cubic In₂O₃, F-Hf pair (Fᵢ–Hf_In), charge +1, spin 1/2, on the In site with 6 O at a mean 2.19 Å, about C1 symmetry, nucleus: O with 1 Hf at 2.12 Å, 2 In at 2.13 to 2.34 Å and 1 F at 2.23 Å, with the most spin / HSE06 (remark: a lower, rearranged state exists) / ¹⁷O HFC principal value A_ii (lowest in magnitude): 73.0 MHz / intermediate-magnitude principal value of the ¹⁷O hyperfine tensor: 74.1 MHz / oxygen-17 hyperfine interaction tensor eigenvalue farthest from zero: -309 MHz / A_iso^core(¹⁷O): 110 MHz